Calculated properties

bixbyite In2O3, As substituting for O (As_O), charge +2, spin 1/2, about C1 symmetry, nucleus: In with 5 O at 2.08 to 2.22 Å and 1 As at 2.70 Å, 2.7 Å from the atom with the most spin by DD-PBE0 on HSE06 geometries (remark: this charge is never the stable one) => e²Qq/h of ¹¹⁵In 142 MHz, ∫(ρ↑ − ρ↓) dV over the atom's Voronoi cell 0.031 electrons